{"formula": "otherwise H-covered Si(001)-2×1", "case": "band of the Si-Si stretch of SiH3 bonded to Si (mixed with the motion of the slab's own bonds; one mode per cell) at the reacting site after the step SiH3Cl(g) → SiH3* + Cl* (at the two atoms of one dimer (bare Si and bare Si)), 2.4 nm² cell", "xc": "r2SCAN+rVV10", "remark": "not checked against measurements; the product may have lower forms", "infrared band strength per cell for out-of-plane polarisation [km/mol]": 0.0}
{"formula": "sinoite (Si2N2O)", "case": "pair made of carbon on the nitrogen site and carbon on the nitrogen site, charge 0, spin 1, about C1 symmetry, nucleus: Si with 1 O at 1.62 Å, 1 N at 1.72 Å and 2 C at 1.81 to 1.82 Å, 1.82 Å from the atom with the most spin", "xc": "r2SCAN on HSE06 geometries", "N↑ − N↓ in the atom's Voronoi cell [electrons]": 0.025}
{"formula": "wurtzite BeO", "sg": "P63mc", "case": "interstitial Au", "xc": "r²SCAN", "remark": "the spin is unsure; a lower state may be missing", "unpaired electron number in the q = +4 state": 1, "unpaired electron number in the q = +3 state": 0.0, "unpaired electron number in the q = +2 state": 1, "unpaired electron number in the q = +1 state": 0.0, "local magnetic moment on the Au atom in charge state +4, within its PAW sphere [μ_B]": 0.37, "local magnetic moment on the Au atom in charge state +2, within its PAW sphere [μ_B]": 0.47}
{"formula": "bare Ni(111) substrate", "case": "ordered monolayer of C6H6O (R-OH → RO* + ½ H2, R = phenyl), molecular coverage 3.21 nm⁻², 1 per periodic cell", "xc": "r2SCAN+rVV10 on rev-vdW-DF2 geometries", "remark": "not checked against measurements", "reaction energy per molecule relative to the uncoated surface and gas-phase molecules (negative = favorable) [eV]": -1.18, "work function of the surface without the monolayer [eV]": 5.01}
{"formula": "protonolysis reaction TaBr4I(g) + HI(g) → TaBr3I2(g) + HBr(g)", "xc": "transition-state theory with Eckart tunneling on CCSD(T)//ωB97X-D3(BJ)", "remark": "the same calculation in ωB97M-V missed its lab check on rates; its basis overbinds saddles with such heavy atoms, so the barrier is probably too low", "base-10 logarithm of the limiting high-pressure rate constant k∞ in cm³ molecule⁻¹ s⁻¹ at 100 °C": -16.4, "base-10 logarithm of the limiting high-pressure rate constant k∞ in cm³ molecule⁻¹ s⁻¹ at 200 °C": -15.9, "base-10 logarithm of the limiting high-pressure rate constant k∞ in cm³ molecule⁻¹ s⁻¹ at 300 °C": -15.5, "base-10 logarithm of the limiting high-pressure rate constant k∞ in cm³ molecule⁻¹ s⁻¹ at 400 °C": -15.2}
{"formula": "4H-SiC", "sg": "P63mc, hexagonal", "case": "platinum on the silicon site, 4H polytype, charge -1, spin 3/2, on the hexagonal site of Si, about C3v symmetry, nucleus: Si with 4 C at 1.84 to 1.90 Å, 3.09 Å from the atom with the most spin, mean of 6 alike", "xc": "r2SCAN on HSE06 geometries", "remark": "the isotropic part lacks core polarization", "A_iso(²⁹Si) [MHz]": -2.10, "anisotropic ²⁹Si hyperfine constant b (A∥ = a + 2b) [MHz]": -0.26}
{"formula": "baddeleyite-type HfO2", "case": "tungsten interstitial, net magnetization 1 μB (q = +1), 0 μB (q = 0)", "xc": "r²SCAN", "remark": "the spin is unsure; the host also self-traps holes; such energies were too low in their lab check", "vertical transition energy for radiative hole capture, initial charge state 0 [eV]": 2.79, "vertical photoionization energy for hole emission from charge state +1 [eV]": 4.41}
{"formula": "Al/Re(0001) (single adatom, B step, triangular microfacet)", "xc": "transition-state theory on RPBE with r2SCAN+rVV10's prefactor", "remark": "the same calculation in r2SCAN+rVV10 missed its lab check on barriers; the prefactor is assumed, and may be tenfold off", "step-edge exchange rate per path for adatom descent at 25 °C [s⁻¹]": 0.0029, "step-edge exchange rate per path for adatom descent at 100 °C [s⁻¹]": 3.2, "step-edge exchange rate per path for adatom descent at 250 °C [s⁻¹]": 9200, "step-edge exchange rate per path for adatom descent at 400 °C [s⁻¹]": 770000}
{"formula": "interstitial O at the Σ9 (221)[1-10] symmetric tilt grain boundary in fluorite CoSi2", "case": "one impurity atom per 1.27 nm²", "xc": "r²SCAN", "remark": "not checked against measurements", "solute-induced change in the work of separation per solute atom in the Rice-Wang model, solute staying where cleavage leaves it (negative = embrittling) [eV]": -1.39, "ΔW_sep (solute at its as-cleaved surface site) [J/m²]": -0.18, "energy to move an interstitial solute from bulk CoSi2 to the free surface, solute as found on cleavage (negative if bound) [eV]": -2.57}
{"formula": "IrAl (CsCl prototype), Σ3 (111)[1-10] symmetric tilt grain boundary, Co on Ir site", "case": "one impurity atom per 0.62 nm²", "xc": "GGA-PBEsol", "remark": "not checked against measurements; the fracture surfaces are metastable", "solute-induced change in the work of separation per solute atom in the Rice-Wang model, lowest-energy site on either fracture surface (negative = embrittling) [eV]": -0.25}
{"formula": "2-atom rhenium nucleus on the surface of monolayer MoTe2", "case": "best structure from the search, no reaction with the substrate", "xc": "HSE06+D3(BJ)//r2SCAN+rVV10", "remark": "the same calculation in r2SCAN+rVV10 missed its lab check; an atom lies within the surface; includes the cost of raising sunken adatoms to the surface; rests on an intact structure that is metastable against reacting with the surface", "cluster binding energy per atom vs. separated adatoms on the surface (positive = bound) [eV]": -2.30, "dissociation energy for loss of one atom as an isolated adatom [eV]": -4.61}
{"formula": "TiSi2", "sg": "Cmcm, orthorhombic", "case": "interstitial boron diffusion, boron kicking out lattice Si, top saddle of the three-dimensional diffusion network, B next to 3 Si and 1 Ti, host Si pushed off their sites", "xc": "r²SCAN", "remark": "rough, from a coarse k-mesh", "trace of the relaxation volume tensor [Å3]": 13.6}
{"formula": "periclase (MgO)", "case": "pair made of gallium on the magnesium site and a hydrogen interstitial, lowest-energy structure taken separately for each charge", "xc": "HSE", "remark": "the pair may not be bound; not checked against measurements", "charge-state +2 relaxation volume, Fermi level pinned to the valence band edge [Å3]": 5.7, "relaxation volume of the defect with charge +2, electron chemical potential at the CBM [Å3]": 26.3, "slope of defect formation energy vs. (001) biaxial tensile strain, charge state +2, Fermi level at VBM [meV/%]": -81, "rate of change of the formation energy with uniaxial-stress tensile strain along [110], q = +2, Fermi energy at the valence band edge, lowest value over orientations [meV/%]": -59, "strain coefficient of the formation energy (tension positive) for uniaxial loading along [110] with free lateral relaxation, most positive over orientations, charge +2, Fermi level at EV [meV/%]": -18}
{"formula": "a-InZnO (In:Zn = 1:2)", "case": "Zn atom (bonded to 6 O; to 5 O without the defect; 3.92 Å from the defect) at interstitial H (charge -1; as H on metal; nearest metals Zn at 1.7 Å, In at 2.0 Å, Zn at 2.7 Å, In at 2.8 Å and Zn at 2.9 Å)", "xc": "r²SCAN", "remark": "such values missed their lab check; a learned potential made the glass; usually not the lowest form at this charge; includes a lasting rearrangement of the glass; the sign means little, as η is near 1", "zinc-67 quadrupolar coupling C_Q [MHz]": -10.6, "asymmetry parameter of the nuclear quadrupole interaction": 0.90}
{"formula": "elementary step HN(CH3)2* → N(CH3)2* + H* on the Al/Cu-terminated η2-CuAl(001) surface, with cell axes ordered b < c < a", "xc": "harmonic transition-state theory on optB88-vdW//rev-vdW-DF2", "remark": "the same calculation in rev-vdW-DF2 missed its lab check on barriers", "log10 of the rate constant of the forward reaction in s⁻¹ at 200 °C": 5.7, "log10 of the rate constant of the forward reaction in s⁻¹ at 300 °C": 7.0, "log10 of the rate constant of the forward reaction in s⁻¹ at 400 °C": 8.0, "base-10 logarithm of the per-site reverse rate constant in s⁻¹ at 300 °C and unit coverages": 5.0, "log10 γ at 300 °C, γ = reaction probability per gas-surface collision": 0.0}
{"formula": "α-Ga2O3 (R-3c) with Ta on 1.56% of the Ga sites (6.5×10²⁰ cm⁻³)", "case": "periodic array of neutral dopants, at the undoped r2SCAN lattice, site symmetry 1, no spin-orbit coupling", "xc": "r²SCAN", "remark": "not checked against measurements; another form is close in energy, and other methods may prefer it", "average energy of the lowest majority-spin Ta d-like level in the conduction band referenced to the VBM [eV]": 4.02, "E_min(Ta d, majority spin, CB) − E_VBM [eV]": 4.02, "E_top(lowest majority-spin Ta d, CB) − E_VBM [eV]": 4.02, "occupation of the lowest majority-spin Ta d state in the CB [%]": 100, "share on Ta of the lowest majority-spin Ta d level in the conduction band [%]": 75}